First-principles data

(0001)-oriented β-Si$_{3}$N$_{4}$ with surface concentrations of 6.0 × 10¹⁴ NH$_{2}$/cm² and 6.0 × 10¹⁴ NH/cm², surface N atom (bonded to H and Si, and to Hf of the adsorbate; accepting an H bond from N; 0.1 Å above the adsorbate-free surface's top heavy atom) beside the adsorbed product of the step N-Hf(NH2)2(NEtMe)* + NH3 → N-Hf(NH2)3* + HNEtMe (earlier: Hf(NEtMe)4 binds at N-H and loses NEtMe as HNEtMe, then NH3 replaces the grafted group's NEtMe with NH2, releasing HNEtMe (twice)), adsorbed at a surface density of 0.67 × 10¹⁴ per cm² by PBEsol ΔSCF on r2SCAN+rVV10 geometries (remark: its lab check passed, but had no case like this; the product may have lower forms) → BE(N 1s) relative to E$_{vac}$ of the surface prior to adsorption (single-line experimental calibration) 400.43 eV, N 1s chemical shift referenced to the substrate's own N 1s line -0.12 eV
elementary step CH$_{2}$N* → CH$_{2}$* + N* at the Al/Sc-terminated (111) surface of Al$_{3}$Sc by rev-vdW-DF2 (remark: not checked against measurements) → reaction energy E$_{rxn}$, non-interacting separate adsorbates -0.75 eV
fluorinated monoclinic HfO2(-111), with 18.3 F per nm², one impact of a neutral 35 eV Ar atom, incident along the normal, aimed at a point 0.1 Å from the middle of the widest gap between the top atoms, on a line that passes 1.73 Å from F 1.0 Å above the top and 1.85 Å from F 0.3 Å above the top, slab at 0 K, depths below the host's highest atom, negative above it by r2SCAN molecular dynamics (remark: one trajectory, not a mean) → projectile depth after 32.2 fs -0.99 Å, projectile depth after 40.4 fs -1.43 Å, projectile depth after 49.1 fs -1.98 Å, projectile depth after 58 fs -2.58 Å, projectile depth after 67 fs -3.20 Å, projectile depth after 75.9 fs -3.81 Å
bare (111) face of copper, inhibitor layer of butylphosphonic acid (bound by BuPO3H2 → PC4H10O3* + ½ H2), surface cell area 1.48 nm² by optB88-vdW//r2SCAN+rVV10 (remark: r2SCAN+rVV10 missed its lab check on layers' densities and losses) → ΔE per molecule added, θ = 4 → 4.7 nm⁻² -1.91 eV, ΔE per molecule added, θ = 4.7 → 5.4 nm⁻² -0.60 eV, ΔE per molecule added, θ = 5.4 → 6.1 nm⁻² 0.79 eV
MoSi$_{2}$ (No. 139), freestanding 1.17 nm thick membrane with (001) surface orientation, made, atomic layers: 9, termination: Si on Mo (both surfaces), as-cut outer layer spacing: 1.29 Å by r2SCAN (remark: not checked against measurements) → per-atom excess energy E$_{exc}$ vs. bulk (0 K) 0.350 eV atom⁻¹, excess energy per unit nominal surface area at 0 K 2.46 J/m²
(31$\bar{4}$2) TB in h.c.p. Zr by r2SCAN (remark: r2SCAN puts another bulk phase lower; may depend on the cell's size; the boundary is a wide layer) → distance from the center of the largest interstitial hole to the nearest nucleus 2.29 Å
single F-for-O substitution in an amorphous oxide with cation composition In:Ga:Zn = 1:1:4, O site originally coordinated by Ga (1.82 Å) and two Zn (1.90, 1.94 Å), E$_{F}$ at the CBM, referenced to ½F$_{2}$ and ½O$_{2}$ by HSE06 (remark: a learned potential made the glass; not checked against measurements; one site in one model) → energy required to form the defect in charge state +1 -0.41 eV, energy required to form the defect in charge state -1 0.35 eV
Os (No. 194), freestanding 1.19 nm thick membrane with (10$\bar{1}$0) surface orientation, made, slab of 10 atomic layers cleaved to leave Os 0.79 Å above the underlying plane on each face by PBEsol on rescaled r2SCAN geometries (remark: functionals differ widely on its moments) → electronic density of states at the Fermi energy, N(E$_{F}$) 0.949 states/(eV atom)
Ru(0001) (clean surface), ordered monolayer of the carboxylic acid C12H24O2 (R-COOH → RCOO* + ½ H2, R = undecyl), molecules packed at 3.97 per nm², 1 to a cell by rev-vdW-DF2 (remark: this kind of calculation missed its lab check; such changes were mostly too negative) → work function shift relative to the uncoated surface -1.51 eV
electron-impact ion-pair formation from gas-phase SeBr$_{4}$ giving SeBr$_{3}$⁺ and Br⁻ by B2GP-PLYP-D3(BJ)//ωB97X-D3(BJ) (remark: not checked against measurements) → E$_{th}$ (thermochemical, 0 K) 5.88 eV
polar orthorhombic (Pca21) Hf0.5Zr0.5O2 with Ti on 6.25% of the cation sites, (111) film at -2% biaxial strain, one quasi-random Hf15Zr15Ti2O64 cell by r2SCAN+rVV10 → effective coordination number of titanium 6.2, average bond distance of Ti to its bonded neighbors 2.018 Å, effective coordination number of hafnium 6.8, average bond distance of Hf to its bonded neighbors 2.117 Å, effective coordination number of zirconium 6.8, average bond distance of Zr to its bonded neighbors 2.128 Å
gaseous RuMeCl, name: chloro(methyl)ruthenium by r2SCAN-D4//ωB97X-D3(BJ) (remark: not checked against measurements) → VDE (anion) 1.99 eV